| Crystal | Symmetry | System | Theory | Remark | Defect formation energy [eV] |
|---|---|---|---|---|---|
| trigonal ordered AlAs0.5Sb0.5 | P3m1, trigonal | neutral As interstitial (As_i), 48-atom cell, chemical potentials of the pure elements | DFT-PBEsol | doubtful | 1.88 |